Calculated properties

C₅H₁₃Cl₃N₂Mg [P2₁] by SevenNet-0+D3(BJ) (machine-learned potential) → bulk modulus 15 GPa